Relaxed structures from a DFT study of interstitial N at the C core of the basal 30° Shockley partial in SiC (P63mc)

They can include metastable forms and reference structures, such as a clean host or a free molecule. Learned potentials proposed many of the starting structures, and made any amorphous part.

The defect in the dipole's cell (C448NSi448, charge +2, net moment 1 μB), relaxed in r2SCAN:
897
Lattice="19.1785 -20.1684 -0.681 18.2296 20.1684 0.7312 0 0 12.3107" pbc="T T T"
C 15.375 -0.331 0.034
C 19.05 -2.833 0.148
Si 20.816 -2.2 0.127
C 17.275 -17.958 0.191
Si 20.847 -17.337 0.2
C 20.895 -5.353 0.236
Si 19.103 -4.729 0.219
C 13.723 -2.855 0.223
C 24.438 -2.797 0.184
Si 15.48 -2.219 0.157
Si 26.218 -2.156 0.21
C 10.101 -0.522 0.19
C 15.557 -15.434 0.281
C 20.897 -15.448 0.253
Si 19.121 -14.811 0.259
C 19.146 -12.916 0.288
C 24.511 -12.939 0.322
Si 15.589 -12.286 0.317
Si 20.931 -12.293 0.292
C 15.593 -10.401 0.315
C 20.934 -10.401 0.301
Si 17.37 -9.771 0.295
Si 22.716 -9.766 0.325
C 12.031 -7.886 0.34
C 17.359 -7.878 0.274
C 22.706 -7.863 0.317
Si 15.58 -7.258 0.285
Si 20.917 -7.246 0.28
C 15.556 -5.371 0.251
Si 13.776 -4.75 0.282
Si 24.473 -4.7 0.276
C 13.808 -12.902 0.357
C 10.258 -10.388 0.418
C 26.29 -10.406 0.39
Si 12.037 -9.77 0.363
Si 10.254 -7.278 0.393
Si 26.284 -7.217 0.393
C 10.245 -5.396 0.388
C 26.28 -5.302 0.357
Si 10.211 -2.384 0.379
Si 28.072 -9.77 0.457
C 28.067 -7.856 0.478
Si 8.464 -4.8 0.494
Si 29.894 -4.704 0.539
C 8.45 -2.917 0.549
C 31.671 -5.349 0.594
C 29.935 -2.799 0.594
C 3.218 -2.849 0.663
Si 4.993 -2.229 0.65
Si 31.753 -2.195 0.683
C 5.101 -0.336 0.734
C 31.871 -0.297 0.827
Si 3.34 0.306 0.77
Si 35.425 0.321 0.837
Si 30.148 0.359 0.89
C 3.444 2.193 0.885
C 30.209 2.246 1.017
Si 7.107 2.745 1.005
Si 33.747 2.848 0.957
C 7.116 4.657 1.025
Si 5.322 5.321 0.98
Si 28.495 2.97 1.14
Si 10.705 5.305 1.149
Si 32.024 5.379 1.063
C 10.693 7.215 1.138
Si 7.116 7.858 1.051
C 8.945 2.11 1.168
C 28.489 4.819 1.159
Si 26.71 5.424 1.239
C 26.71 7.298 1.227
Si 12.475 7.856 1.214
Si 28.489 7.908 1.166
C 12.465 9.756 1.22
Si 24.926 10.399 1.219
C 24.929 12.283 1.212
Si 12.472 12.922 1.248
C 24.995 2.259 1.319
Si 12.539 2.802 1.35
C 12.503 4.691 1.261
C 23.183 4.755 1.32
Si 16.076 5.35 1.328
Si 21.402 5.375 1.34
C 16.052 7.246 1.286
C 21.385 7.265 1.307
Si 17.828 7.876 1.304
Si 23.154 7.897 1.28
C 17.817 9.765 1.291
C 23.15 9.776 1.261
Si 14.249 10.391 1.263
Si 19.595 10.397 1.29
C 14.252 12.292 1.281
C 19.602 12.291 1.297
Si 17.825 12.913 1.306
Si 23.155 12.901 1.263
C 17.851 14.804 1.338
C 23.17 14.785 1.294
Si 16.079 15.437 1.337
Si 21.405 15.426 1.333
C 14.348 2.193 1.412
C 19.702 2.215 1.425
Si 17.913 2.836 1.422
Si 23.215 2.871 1.372
C 17.864 4.725 1.356
C 16.131 17.334 1.398
Si 17.921 17.962 1.418
C 23.353 -0.297 1.53
Si 19.793 0.32 1.528
Si 25.07 0.37 1.453
C 18.006 19.857 1.499
C 12.717 -0.345 1.611
C 18.035 -0.32 1.561
Si 9.163 0.252 1.585
Si 14.47 0.3 1.555
C 19.94 -17.962 1.724
Si 18.174 -17.329 1.738
C 16.374 -2.839 1.709
C 21.732 -2.822 1.687
Si 18.138 -2.209 1.67
Si 23.501 -2.186 1.688
C 18.221 -15.44 1.792
Si 16.453 -14.803 1.819
Si 21.797 -14.814 1.803
C 16.474 -12.911 1.849
C 21.823 -12.918 1.83
Si 18.256 -12.289 1.83
C 18.26 -10.401 1.834
Si 20.04 -9.769 1.835
C 14.696 -7.882 1.833
C 20.028 -7.872 1.82
Si 18.244 -7.252 1.807
C 12.904 -5.389 1.843
C 18.218 -5.362 1.768
C 23.581 -5.335 1.816
Si 16.432 -4.735 1.775
Si 21.78 -4.72 1.769
C 27.2 -2.73 1.821
Si 12.836 -2.233 1.762
Si 12.927 -12.271 1.905
Si 23.611 -12.298 1.855
C 12.927 -10.393 1.896
C 23.612 -10.4 1.871
Si 14.705 -9.77 1.857
Si 25.395 -9.763 1.918
C 9.364 -7.884 1.946
C 25.388 -7.85 1.921
Si 12.92 -7.269 1.866
Si 23.597 -7.234 1.86
Si 11.131 -4.787 1.916
Si 27.188 -4.667 1.904
C 11.103 -2.909 1.901
Si 9.366 -9.767 1.964
Si 7.586 -7.279 2.014
Si 28.965 -7.227 2.034
C 7.588 -5.403 2.04
C 28.974 -5.317 2.048
Si 5.825 -4.76 2.102
Si 7.601 -2.25 2.141
Si 29.037 -2.176 2.128
Si 32.58 -4.723 2.156
C 5.843 -2.869 2.168
C 32.629 -2.823 2.221
Si 2.349 -2.212 2.218
Si 34.431 -2.202 2.263
C 2.44 -0.317 2.298
Si 0.678 0.317 2.318
Si 5.957 0.303 2.307
C 7.642 -0.371 2.354
C 29.229 -0.286 2.408
C 34.518 -0.306 2.361
Si 32.763 0.333 2.392
Si 4.346 2.827 2.448
Si 27.61 0.55 2.489
C 6.12 2.18 2.482
C 32.848 2.22 2.49
C 4.399 4.714 2.501
Si 31.103 2.869 2.56
C 31.128 4.753 2.607
Si 8.01 5.318 2.586
C 8.01 7.225 2.599
C 27.609 2.36 2.697
Si 9.832 2.811 2.716
C 9.81 4.693 2.681
Si 29.374 5.421 2.688
C 29.378 7.296 2.695
Si 9.796 7.853 2.669
C 9.789 9.757 2.687
Si 11.571 10.395 2.75
Si 25.836 2.929 2.83
C 25.828 4.794 2.797
Si 13.396 5.332 2.811
Si 24.051 5.401 2.843
C 13.375 7.233 2.769
C 18.722 7.255 2.848
C 24.045 7.284 2.817
Si 15.155 7.868 2.813
Si 20.493 7.885 2.843
Si 25.819 7.907 2.772
C 15.144 9.761 2.808
C 20.486 9.77 2.826
C 25.817 9.782 2.751
Si 16.925 10.394 2.828
Si 22.26 10.4 2.805
C 11.569 12.303 2.773
C 16.93 12.292 2.841
C 22.266 12.289 2.806
Si 15.152 12.916 2.829
Si 20.492 12.912 2.836
C 11.649 2.189 2.902
C 22.355 2.23 2.929
Si 15.235 2.825 2.948
Si 20.573 2.849 2.948
C 15.19 4.714 2.87
C 20.528 4.736 2.89
Si 18.745 5.362 2.887
C 15.176 14.809 2.86
C 20.515 14.8 2.868
Si 18.747 15.434 2.886
C 18.796 17.329 2.945
C 26.047 -0.254 3.015
Si 22.442 0.337 3.045
C 17.032 2.207 2.973
C 15.364 -0.327 3.124
C 20.698 -0.312 3.082
Si 11.823 0.303 3.147
Si 17.129 0.312 3.084
C 19.047 -2.834 3.22
Si 15.476 -2.216 3.24
Si 20.811 -2.201 3.203
C 10.135 -0.369 3.182
C 17.274 -17.957 3.267
Si 20.838 -17.332 3.278
C 20.892 -15.443 3.331
Si 19.118 -14.808 3.337
C 15.553 -5.369 3.329
C 20.894 -5.354 3.313
Si 19.101 -4.729 3.295
C 13.719 -2.849 3.309
C 24.446 -2.79 3.262
Si 26.231 -2.139 3.291
C 15.556 -15.433 3.357
C 13.808 -12.901 3.433
C 19.144 -12.914 3.365
C 24.502 -12.924 3.4
Si 15.588 -12.285 3.395
Si 20.928 -12.29 3.369
C 15.592 -10.4 3.393
C 20.933 -10.399 3.378
Si 12.037 -9.769 3.441
Si 17.37 -9.77 3.373
Si 22.715 -9.766 3.402
C 12.031 -7.884 3.417
C 17.358 -7.876 3.352
C 22.705 -7.864 3.394
Si 15.579 -7.256 3.363
Si 20.917 -7.246 3.357
C 26.28 -5.302 3.435
Si 13.774 -4.744 3.363
Si 24.475 -4.696 3.354
Si 10.202 -2.242 3.424
C 10.257 -10.386 3.493
C 26.289 -10.402 3.469
Si 28.072 -9.767 3.535
Si 10.254 -7.276 3.475
Si 26.284 -7.216 3.471
C 10.246 -5.396 3.473
C 28.067 -7.854 3.556
Si 8.477 -4.782 3.569
Si 29.891 -4.7 3.621
C 8.472 -2.904 3.627
C 31.67 -5.346 3.672
C 3.215 -2.847 3.745
C 29.929 -2.794 3.681
Si 4.987 -2.222 3.73
Si 31.745 -2.189 3.765
C 5.073 -0.328 3.837
C 31.846 -0.291 3.915
Si 3.323 0.313 3.861
Si 8.598 0.289 3.949
Si 35.425 0.322 3.911
Si 30.099 0.366 3.996
C 3.429 2.201 3.963
Si 33.746 2.849 4.034
C 30.203 2.246 4.098
Si 7.039 2.814 4.057
C 7.086 4.7 4.098
Si 5.302 5.346 4.056
Si 32.024 5.379 4.14
Si 7.112 7.863 4.13
C 8.828 2.161 4.157
Si 28.478 2.937 4.232
C 28.485 4.803 4.237
Si 10.71 5.322 4.24
C 10.695 7.227 4.224
Si 28.488 7.91 4.242
Si 26.711 5.421 4.317
C 26.711 7.297 4.304
Si 12.478 7.862 4.294
C 12.467 9.76 4.298
C 23.149 9.776 4.338
Si 14.25 10.393 4.341
Si 24.925 10.399 4.297
C 24.926 12.281 4.29
Si 12.472 12.924 4.326
Si 23.155 12.905 4.34
C 24.994 2.262 4.393
Si 12.541 2.806 4.444
Si 23.217 2.87 4.447
C 12.505 4.699 4.353
C 17.867 4.726 4.433
C 23.182 4.755 4.397
Si 16.079 5.352 4.405
Si 21.402 5.375 4.417
C 16.053 7.248 4.363
C 21.384 7.265 4.384
Si 17.829 7.877 4.381
Si 23.153 7.897 4.358
C 17.818 9.766 4.369
Si 19.595 10.398 4.367
C 14.252 12.294 4.359
C 19.601 12.291 4.374
Si 17.825 12.914 4.384
C 17.85 14.804 4.415
C 23.169 14.789 4.372
Si 16.079 15.438 4.414
Si 21.404 15.428 4.412
Si 25.094 0.373 4.519
C 14.349 2.196 4.5
C 19.706 2.215 4.502
Si 17.918 2.838 4.499
C 16.131 17.334 4.473
Si 17.92 17.963 4.493
C 18.049 -0.321 4.632
C 23.356 -0.29 4.589
Si 19.799 0.32 4.603
C 18.005 19.858 4.573
Si 18.144 -2.21 4.744
C 12.69 -0.344 4.736
Si 14.462 0.303 4.658
C 19.935 -17.96 4.803
Si 18.171 -17.328 4.817
C 18.221 -5.364 4.845
Si 21.78 -4.719 4.845
C 16.385 -2.844 4.781
C 21.73 -2.821 4.762
Si 23.499 -2.178 4.761
C 18.219 -15.439 4.87
Si 16.451 -14.803 4.897
Si 21.792 -14.812 4.881
C 16.473 -12.912 4.926
C 21.82 -12.916 4.908
Si 18.255 -12.289 4.908
Si 23.607 -12.293 4.935
C 18.261 -10.401 4.911
Si 14.704 -9.769 4.934
Si 20.04 -9.769 4.913
C 14.693 -7.878 4.911
C 20.029 -7.873 4.897
Si 12.914 -7.263 4.944
Si 18.246 -7.253 4.885
Si 23.596 -7.233 4.937
C 12.892 -5.375 4.92
C 23.58 -5.336 4.891
Si 16.437 -4.737 4.85
C 27.195 -2.733 4.899
Si 12.83 -2.226 4.851
Si 12.927 -12.271 4.982
C 12.928 -10.394 4.972
C 23.611 -10.397 4.95
Si 9.365 -9.772 5.04
Si 25.394 -9.761 4.997
C 9.361 -7.893 5.02
C 25.388 -7.848 5
Si 11.116 -4.752 4.993
Si 27.186 -4.664 4.983
C 11.067 -2.831 4.988
Si 7.586 -7.279 5.088
Si 28.965 -7.226 5.113
C 7.591 -5.4 5.112
C 28.972 -5.319 5.127
Si 5.828 -4.758 5.177
Si 32.582 -4.723 5.233
C 5.856 -2.862 5.245
Si 7.63 -2.267 5.205
Si 29.019 -2.151 5.215
C 32.633 -2.825 5.295
Si 2.341 -2.211 5.295
Si 34.433 -2.201 5.338
C 7.72 -0.372 5.405
C 2.424 -0.316 5.382
C 34.525 -0.305 5.434
Si 0.667 0.319 5.398
Si 5.966 0.3 5.392
C 29.155 -0.259 5.497
Si 32.772 0.334 5.462
Si 4.334 2.829 5.524
C 6.109 2.182 5.552
C 32.85 2.222 5.566
Si 31.102 2.869 5.635
C 4.393 4.716 5.577
C 9.795 4.655 5.742
C 31.129 4.754 5.684
Si 8.004 5.318 5.661
C 8.011 7.226 5.677
Si 9.795 7.86 5.748
C 27.59 2.373 5.774
Si 9.784 2.744 5.751
Si 29.375 5.424 5.758
C 13.38 7.239 5.847
C 29.378 7.298 5.769
Si 25.817 7.906 5.849
C 9.788 9.762 5.766
C 25.816 9.779 5.827
Si 11.571 10.396 5.828
Si 25.835 2.934 5.901
C 15.197 4.718 5.947
C 25.822 4.799 5.875
Si 13.405 5.34 5.887
Si 24.05 5.403 5.92
C 18.722 7.255 5.926
C 24.043 7.285 5.894
Si 15.158 7.871 5.891
Si 20.493 7.884 5.921
C 15.145 9.763 5.885
C 20.486 9.77 5.904
Si 16.926 10.395 5.906
Si 22.26 10.4 5.882
C 11.569 12.304 5.851
C 16.931 12.292 5.918
C 22.265 12.289 5.882
Si 15.152 12.916 5.907
Si 20.492 12.912 5.913
C 15.177 14.809 5.937
C 20.513 14.8 5.945
C 11.61 2.143 5.975
C 17.044 2.208 6.048
C 22.36 2.23 6.008
Si 15.248 2.83 6.024
Si 20.577 2.848 6.027
C 20.529 4.736 5.968
Si 18.746 5.362 5.965
Si 18.745 15.434 5.963
C 18.791 17.329 6.023
C 25.947 -0.285 6.056
Si 22.452 0.336 6.117
Si 27.587 0.555 6.134
C 15.414 -0.333 6.185
C 20.705 -0.312 6.16
Si 17.156 0.313 6.153
C 17.274 -17.957 6.347
C 19.049 -2.834 6.299
C 24.43 -2.801 6.338
Si 15.495 -2.221 6.31
Si 20.814 -2.201 6.28
Si 11.801 0.258 6.315
Si 20.837 -17.332 6.357
C 15.556 -15.434 6.436
C 20.892 -15.444 6.409
Si 19.117 -14.809 6.415
C 19.144 -12.914 6.443
Si 20.928 -12.291 6.448
C 17.362 -7.88 6.429
Si 15.584 -7.261 6.44
Si 20.917 -7.246 6.435
C 15.563 -5.376 6.405
C 20.895 -5.354 6.391
Si 13.785 -4.758 6.436
Si 19.103 -4.73 6.372
Si 24.47 -4.7 6.432
C 13.745 -2.867 6.374
Si 26.205 -2.143 6.355
C 13.807 -12.902 6.511
C 24.502 -12.926 6.477
Si 15.588 -12.287 6.472
C 15.594 -10.403 6.468
C 20.934 -10.4 6.457
C 26.289 -10.403 6.547
Si 12.038 -9.774 6.517
Si 17.371 -9.772 6.45
Si 22.715 -9.765 6.481
C 12.032 -7.891 6.494
C 22.706 -7.863 6.473
Si 10.253 -7.288 6.544
Si 26.284 -7.214 6.55
C 10.246 -5.413 6.543
C 26.279 -5.3 6.514
C 10.257 -10.389 6.571
Si 28.071 -9.766 6.614
C 28.066 -7.854 6.634
Si 8.474 -4.8 6.647
Si 10.236 -2.328 6.622
C 31.672 -5.348 6.749
Si 29.894 -4.7 6.695
C 8.471 -2.916 6.714
C 29.938 -2.799 6.75
C 3.211 -2.848 6.818
Si 4.98 -2.227 6.797
Si 31.753 -2.192 6.838
C 5.072 -0.332 6.91
Si 3.317 0.312 6.934
Si 8.592 0.254 6.934
C 31.879 -0.295 6.982
Si 35.422 0.322 6.992
C 3.428 2.199 7.042
Si 30.146 0.349 7.052
Si 7.034 2.805 7.124
Si 33.745 2.848 7.112
Si 5.302 5.342 7.133
C 10.216 -0.522 7.159
C 8.806 2.115 7.217
C 30.204 2.245 7.172
C 7.086 4.691 7.174
Si 32.023 5.378 7.218
Si 7.113 7.862 7.208
Si 28.484 2.976 7.292
C 28.492 4.828 7.313
Si 10.709 5.311 7.299
C 10.695 7.22 7.294
Si 28.489 7.907 7.32
C 12.508 4.694 7.415
Si 26.711 5.424 7.392
C 16.054 7.248 7.441
C 26.71 7.299 7.381
Si 12.477 7.86 7.37
Si 23.153 7.896 7.436
C 12.466 9.759 7.376
C 17.818 9.766 7.447
C 23.149 9.775 7.416
Si 14.25 10.393 7.418
Si 19.595 10.398 7.445
Si 24.925 10.397 7.374
C 14.253 12.294 7.437
C 24.926 12.279 7.365
Si 12.472 12.924 7.404
Si 23.154 12.903 7.416
C 23.168 14.79 7.446
C 25 2.253 7.473
Si 12.546 2.803 7.5
Si 23.222 2.867 7.527
C 17.868 4.726 7.512
C 23.184 4.753 7.475
Si 16.081 5.353 7.484
Si 21.404 5.373 7.495
C 21.385 7.264 7.462
Si 17.829 7.877 7.459
C 19.601 12.291 7.451
Si 17.825 12.914 7.462
C 17.849 14.804 7.493
Si 16.078 15.438 7.492
Si 21.402 15.426 7.487
Si 25.071 0.355 7.6
C 14.363 2.194 7.564
C 19.709 2.215 7.581
Si 17.921 2.837 7.577
C 16.129 17.335 7.552
Si 17.918 17.963 7.572
C 18.053 -0.32 7.716
C 23.345 -0.298 7.684
Si 14.544 0.3 7.708
Si 19.805 0.321 7.685
C 18.003 19.858 7.656
C 21.729 -2.823 7.843
Si 18.147 -2.209 7.825
Si 23.498 -2.185 7.842
C 12.849 -0.366 7.768
C 19.941 -17.963 7.884
Si 18.174 -17.329 7.896
C 18.221 -15.441 7.949
C 18.223 -5.365 7.923
Si 16.439 -4.739 7.929
Si 21.78 -4.72 7.924
C 16.388 -2.844 7.862
Si 12.88 -2.262 7.917
Si 16.452 -14.804 7.975
Si 21.797 -14.819 7.959
C 16.474 -12.912 8.004
C 21.823 -12.921 7.986
Si 18.256 -12.291 7.987
Si 23.609 -12.296 8.013
C 18.261 -10.403 7.99
C 23.611 -10.399 8.028
Si 14.709 -9.778 8.012
Si 20.04 -9.77 7.992
C 14.706 -7.894 7.989
C 20.03 -7.873 7.976
Si 12.931 -7.289 8.02
Si 18.247 -7.254 7.963
Si 23.596 -7.234 8.016
C 12.928 -5.421 7.996
C 23.58 -5.336 7.972
C 11.168 -3.009 8.05
C 27.205 -2.72 7.971
Si 12.927 -12.273 8.061
C 12.929 -10.396 8.05
Si 9.365 -9.774 8.117
Si 25.394 -9.763 8.075
C 9.363 -7.894 8.098
C 25.387 -7.85 8.078
Si 11.156 -4.842 8.065
Si 27.19 -4.659 8.058
Si 7.585 -7.287 8.165
Si 28.965 -7.225 8.19
C 7.585 -5.411 8.186
C 28.975 -5.317 8.203
Si 5.824 -4.766 8.252
Si 32.581 -4.723 8.312
C 5.843 -2.864 8.316
Si 7.596 -2.282 8.252
Si 29.051 -2.163 8.29
N 7.61 -0.404 8.313
C 32.631 -2.824 8.376
Si 2.344 -2.213 8.373
Si 34.431 -2.201 8.418
C 2.437 -0.318 8.463
C 34.522 -0.306 8.518
Si 0.674 0.317 8.479
Si 5.949 0.282 8.462
Si 32.769 0.331 8.547
Si 27.638 0.551 8.506
C 29.275 -0.292 8.595
C 6.128 2.152 8.625
C 32.85 2.22 8.645
Si 4.344 2.816 8.602
Si 31.102 2.867 8.711
C 4.401 4.705 8.655
Si 8.006 5.311 8.736
C 10.242 -0.5 8.818
Si 9.812 2.761 8.796
C 9.804 4.661 8.803
C 31.129 4.752 8.763
Si 29.375 5.422 8.842
C 8.011 7.22 8.753
Si 9.796 7.85 8.823
C 9.788 9.755 8.843
C 27.623 2.369 8.858
C 13.376 7.233 8.924
C 29.378 7.296 8.852
Si 25.818 7.905 8.927
C 25.816 9.778 8.906
Si 11.57 10.394 8.905
C 11.569 12.302 8.928
C 11.645 2.16 9.028
Si 25.853 2.924 8.978
C 15.194 4.716 9.025
C 20.53 4.735 9.047
C 25.829 4.792 8.951
Si 13.399 5.332 8.963
Si 18.747 5.362 9.043
Si 24.054 5.399 8.997
C 18.722 7.255 9.005
C 24.044 7.282 8.972
Si 15.156 7.868 8.969
Si 20.493 7.884 8.999
C 15.144 9.761 8.963
C 20.486 9.769 8.982
Si 16.925 10.394 8.983
Si 22.26 10.399 8.959
C 16.931 12.291 8.996
C 22.265 12.288 8.959
Si 15.152 12.915 8.985
Si 20.492 12.911 8.99
C 15.177 14.809 9.016
C 20.513 14.799 9.022
Si 18.745 15.434 9.041
C 17.042 2.207 9.127
C 22.361 2.23 9.086
Si 15.245 2.827 9.098
Si 20.577 2.848 9.106
C 18.793 17.329 9.1
C 20.705 -0.312 9.246
C 26.062 -0.246 9.161
Si 11.878 0.27 9.207
Si 17.157 0.312 9.243
Si 22.45 0.337 9.203
C 15.413 -0.332 9.28
C 17.275 -17.958 9.424
Si 20.848 -17.338 9.438
C 19.049 -2.834 9.38
C 24.448 -2.788 9.415
Si 15.5 -2.221 9.395
Si 20.814 -2.201 9.361
Si 26.234 -2.124 9.436
C 15.557 -15.434 9.514
C 20.899 -15.45 9.488
Si 19.122 -14.812 9.494
C 19.146 -12.917 9.522
Si 20.931 -12.295 9.526
C 15.594 -10.404 9.549
C 20.934 -10.403 9.535
Si 17.372 -9.773 9.529
C 17.363 -7.881 9.508
Si 15.585 -7.263 9.518
Si 20.918 -7.247 9.514
C 15.566 -5.378 9.485
C 20.895 -5.354 9.47
Si 13.789 -4.763 9.514
Si 19.103 -4.73 9.452
Si 24.477 -4.694 9.508
C 13.751 -2.871 9.463
Si 10.251 -2.318 9.509
C 13.809 -12.902 9.59
C 24.505 -12.933 9.554
Si 15.589 -12.288 9.551
C 10.257 -10.389 9.65
C 26.29 -10.407 9.624
Si 12.038 -9.775 9.597
Si 22.715 -9.767 9.56
C 12.033 -7.894 9.572
C 22.705 -7.865 9.551
Si 10.252 -7.296 9.629
Si 26.284 -7.215 9.625
C 10.246 -5.425 9.62
C 26.282 -5.3 9.589
Si 28.071 -9.77 9.69
C 28.067 -7.856 9.711
Si 8.479 -4.801 9.703
C 8.478 -2.908 9.739
C 31.672 -5.35 9.827
Si 29.894 -4.704 9.776
C 29.937 -2.804 9.838
Si 8.81 0.295 9.796
C 3.212 -2.85 9.896
Si 4.984 -2.238 9.883
Si 31.752 -2.19 9.922
C 5.111 -0.347 9.993
Si 3.341 0.304 10.018
C 31.867 -0.294 10.078
Si 35.426 0.321 10.069
Si 30.124 0.357 10.132
C 3.448 2.189 10.125
C 8.843 2.154 10.246
Si 7.068 2.785 10.195
Si 33.747 2.848 10.189
C 7.094 4.68 10.25
Si 5.312 5.333 10.211
C 30.213 2.242 10.256
Si 32.024 5.378 10.295
Si 7.115 7.856 10.286
Si 28.491 2.936 10.37
C 28.489 4.803 10.397
Si 10.703 5.293 10.383
C 10.691 7.207 10.374
Si 12.474 7.854 10.447
Si 28.488 7.908 10.398
C 24.927 12.278 10.445
C 25.003 2.265 10.548
C 12.504 4.688 10.496
Si 26.713 5.418 10.47
C 16.053 7.247 10.519
C 21.385 7.264 10.54
C 26.711 7.295 10.46
Si 17.828 7.876 10.537
Si 23.153 7.896 10.513
C 12.465 9.754 10.453
C 17.818 9.765 10.524
C 23.149 9.775 10.493
Si 14.249 10.39 10.496
Si 19.595 10.397 10.523
Si 24.925 10.396 10.452
C 14.252 12.292 10.514
C 19.602 12.291 10.529
Si 12.472 12.922 10.481
Si 17.825 12.913 10.539
Si 23.154 12.9 10.493
C 23.167 14.785 10.522
C 14.351 2.19 10.641
Si 12.542 2.797 10.574
Si 23.222 2.869 10.602
C 17.866 4.726 10.59
C 23.184 4.754 10.553
Si 16.079 5.351 10.562
Si 21.404 5.374 10.573
C 17.85 14.804 10.571
Si 16.079 15.437 10.569
Si 21.401 15.424 10.565
C 16.131 17.333 10.63
Si 25.117 0.382 10.659
C 19.707 2.215 10.659
Si 17.918 2.838 10.656
Si 17.92 17.962 10.65
C 18.005 19.857 10.732
C 12.714 -0.363 10.813
C 18.052 -0.32 10.8
C 23.377 -0.29 10.756
Si 14.479 0.298 10.779
Si 19.802 0.321 10.766
C 16.388 -2.844 10.945
C 21.735 -2.819 10.92
Si 18.147 -2.209 10.906
Si 23.507 -2.179 10.916
C 19.942 -17.964 10.959
Si 18.175 -17.33 10.973
C 18.222 -15.442 11.026
Si 21.806 -14.825 11.038
Si 18.247 -7.253 11.041
C 18.223 -5.364 11.002
C 23.582 -5.335 11.047
Si 16.439 -4.738 11.008
Si 21.782 -4.718 11.001
Si 12.84 -2.249 10.982
Si 16.453 -14.805 11.053
C 16.474 -12.913 11.082
C 21.827 -12.925 11.064
Si 12.927 -12.272 11.139
Si 18.257 -12.291 11.064
Si 23.613 -12.302 11.091
C 12.928 -10.396 11.129
C 18.261 -10.403 11.068
C 23.613 -10.403 11.106
Si 14.706 -9.772 11.09
Si 20.04 -9.77 11.069
C 14.697 -7.884 11.066
C 20.03 -7.874 11.054
Si 12.919 -7.272 11.098
Si 23.597 -7.233 11.092
C 12.903 -5.39 11.073
Si 11.128 -4.785 11.128
Si 27.187 -4.666 11.136
C 11.086 -2.886 11.098
C 27.198 -2.731 11.054
Si 9.365 -9.773 11.198
Si 25.395 -9.763 11.152
C 9.362 -7.894 11.181
C 25.388 -7.85 11.154
Si 7.588 -7.282 11.242
Si 28.965 -7.229 11.267
C 7.592 -5.401 11.26
C 28.973 -5.321 11.281
Si 5.821 -4.777 11.33
Si 7.611 -2.348 11.325
C 7.773 -0.459 11.282
Si 32.582 -4.725 11.388
C 5.841 -2.887 11.391
Si 29.024 -2.165 11.362
C 32.635 -2.827 11.453
Si 2.346 -2.215 11.452
Si 34.434 -2.202 11.496
C 2.435 -0.32 11.534
C 9.177 -0.207 11.478
Si 6.048 0.267 11.537
C 29.171 -0.267 11.639
C 34.529 -0.307 11.595
Si 0.675 0.315 11.553
Si 32.779 0.332 11.618
C 6.183 2.143 11.715
C 32.854 2.221 11.724
Si 4.374 2.803 11.687
C 4.414 4.695 11.734
Si 31.108 2.87 11.786
C 31.13 4.754 11.84
Si 8.011 5.296 11.816
C 8.012 7.211 11.832
C 27.598 2.361 11.934
Si 9.815 2.703 11.914
C 9.799 4.628 11.896
Si 29.376 5.423 11.914
C 29.378 7.297 11.927
Si 9.794 7.849 11.9
C 9.788 9.754 11.919
C 25.826 4.796 12.031
Si 13.397 5.333 12.04
C 13.376 7.233 12.001
Si 15.155 7.868 12.046
Si 25.818 7.905 12.004
C 15.144 9.76 12.041
C 25.816 9.778 11.984
Si 11.57 10.392 11.982
Si 22.261 10.4 12.037
C 11.569 12.301 12.006
C 22.266 12.289 12.038
Si 27.616 0.551 12.15
C 11.639 2.137 12.109
Si 25.832 2.934 12.06
C 15.19 4.713 12.101
C 20.529 4.736 12.124
Si 18.745 5.361 12.121
Si 24.051 5.402 12.075
C 18.722 7.255 12.082
C 24.044 7.283 12.05
Si 20.493 7.884 12.077
C 20.486 9.77 12.06
Si 16.925 10.394 12.061
C 16.931 12.291 12.074
Si 15.152 12.914 12.062
Si 20.492 12.911 12.069
C 15.178 14.807 12.093
C 20.514 14.799 12.101
Si 18.746 15.433 12.119
C 25.991 -0.277 12.249
C 17.034 2.206 12.203
C 22.361 2.23 12.163
Si 15.238 2.824 12.177
Si 20.575 2.848 12.183
C 18.794 17.328 12.179
C 20.709 -0.311 12.32
Si 11.829 0.253 12.327
Si 17.135 0.311 12.313
Si 22.457 0.338 12.275
